Computed values

With HSE06 + Boltzmann transport with a constant mean free path, we obtain for B2 TiRu in #221 (geometry optimized at the r²SCAN level) (remark: the same calculation in r2SCAN missed its lab check) a weak-field ordinary Hall coefficient at 295 K of 3.28 ×10⁻¹⁰ m³/C.
Calculations on MoSi2-type Ti2Zn in I4/mmm (r2SCAN structure) with PBEsol + Boltzmann transport with a constant mean free path (remark: the same calculation in r2SCAN missed its lab check) yield an ordinary R_H (B ∥ a, B → 0, 295 K) of -0.793 ×10⁻¹⁰ m³/C, a normal Hall coefficient at 295 K in a weak magnetic field parallel to c (negative for n-type conduction) of -1.32 ×10⁻¹⁰ m³/C and an ordinary Hall coefficient R_0 in the weak-field limit at 295 K, averaged over directions (negative for electron-like carriers) of -0.970 ×10⁻¹⁰ m³/C.
Calculations on BaSi2 in #191 (geometry optimized at the r²SCAN level) with HSE06 + Boltzmann transport with a constant relaxation time (remark: the same calculation in r2SCAN missed its lab check on Hall coefficients for a constant mean free path; the lattice has imaginary phonons at 295 K in one or more functionals; so anisotropic that a polycrystal's value can lie far from the mean) yield an ordinary R_H (B ∥ a, B → 0, 295 K) of -1.02 ×10⁻¹⁰ m³/C, a normal Hall coefficient at 295 K in a weak magnetic field parallel to c (negative for n-type conduction) of -1.10 ×10⁻¹⁰ m³/C and an ordinary Hall coefficient R_0 in the weak-field limit at 295 K, averaged over directions (negative for electron-like carriers) of -1.05 ×10⁻¹⁰ m³/C.
Calculations on nickeline (NiAs) (geometry optimized at the r²SCAN level) with HSE06 + Boltzmann transport with a constant relaxation time (remark: the same calculation in r2SCAN missed its lab check on Hall coefficients for a constant mean free path; the lattice has imaginary phonons at 295 K in one or more functionals; the mean Hall coefficient's sign depends on the scattering that is assumed) yield an ordinary R_H (B ∥ a, B → 0, 295 K) of 0.870 ×10⁻¹⁰ m³/C, a normal Hall coefficient at 295 K in a weak magnetic field parallel to c (negative for n-type conduction) of -0.283 ×10⁻¹⁰ m³/C and an ordinary Hall coefficient R_0 in the weak-field limit at 295 K, averaged over directions (negative for electron-like carriers) of 0.486 ×10⁻¹⁰ m³/C.
Calculations on Pd2Al in #62 (crystal structure from r2SCAN, cell edges b, a, c in order of increasing length) with PBEsol + Boltzmann transport with a constant relaxation time (remark: the same calculation in r2SCAN missed its lab check on Hall coefficients for a constant mean free path; the mean Hall coefficient's sign depends on the scattering that is assumed) yield an ordinary R_H (B ∥ a, B → 0, 295 K) of 1.91 ×10⁻¹⁰ m³/C, an ordinary R_H at 295 K (H ∥ b, low-field limit, negative if electron-like) of -0.114 ×10⁻¹⁰ m³/C, a normal Hall coefficient at 295 K in a weak magnetic field parallel to c (negative for n-type conduction) of 2.29 ×10⁻¹⁰ m³/C and an ordinary Hall coefficient R_0 in the weak-field limit at 295 K, averaged over directions (negative for electron-like carriers) of 1.36 ×10⁻¹⁰ m³/C.
With r2SCAN with spin–orbit coupling + Boltzmann transport with a constant mean free path, we obtain for AuAl in P21/m (r2SCAN structure, axes b < a < c) (remark: the same calculation in r2SCAN missed its lab check; a component's sign depends on the scattering that is assumed; so anisotropic that a polycrystal's value can lie far from the mean) an ordinary Hall coefficient R_0 in the weak-field limit at 295 K, averaged over directions (negative for electron-like carriers) of 0.570 ×10⁻¹⁰ m³/C.
Calculations on Pt5InAs in #123 (geometry optimized at the r²SCAN level) with PBEsol + Boltzmann transport with a constant mean free path (remark: the same calculation in r2SCAN missed its lab check; a component's sign depends on the scattering that is assumed) yield an ordinary R_H (B ∥ a, B → 0, 295 K) of -2.51 ×10⁻¹⁰ m³/C, a normal Hall coefficient at 295 K in a weak magnetic field parallel to c (negative for n-type conduction) of 17.4 ×10⁻¹⁰ m³/C and an ordinary Hall coefficient R_0 in the weak-field limit at 295 K, averaged over directions (negative for electron-like carriers) of 4.14 ×10⁻¹⁰ m³/C.
With PBEsol + Boltzmann transport with a constant mean free path, we obtain for ScGe2 in #63 (at the r2SCAN equilibrium geometry, lattice constants ordered c < a < b) (remark: the same calculation in r2SCAN missed its lab check; a component's sign depends on the scattering that is assumed; so anisotropic that a polycrystal's value can lie far from the mean) an ordinary R_H (B ∥ a, B → 0, 295 K) of 1.38 ×10⁻¹⁰ m³/C, an ordinary R_H at 295 K (H ∥ b, low-field limit, negative if electron-like) of 0.700 ×10⁻¹⁰ m³/C, a normal Hall coefficient at 295 K in a weak magnetic field parallel to c (negative for n-type conduction) of 3.60 ×10⁻¹⁰ m³/C and an ordinary Hall coefficient R_0 in the weak-field limit at 295 K, averaged over directions (negative for electron-like carriers) of 1.89 ×10⁻¹⁰ m³/C.